hexagonal Ru3Mo (space group P6_3/mmc), dilute Ti solute by r2SCAN meta-GGA → E_sol(Ti) -0.61 eV, titanium solution energy E_sol at saturation 1.05 eV, Ti impurity relaxation volume Ω_rel 0.3 Å3